Computed values

formula	space group	system	functional	RMS displacement of In along one axis at 298 K (r2SCAN) [angstrom]
Ca2InN	Cmcm	element: In	r2SCAN, harmonic	0.146